{"formula": "BaZnAl2", "sg": "R-3m", "case": "(11-20) surface, 6.5 Å film", "xc": "r2SCAN+D3(BJ)-ATM", "surface energy per unit area [J/m2]": 0.74}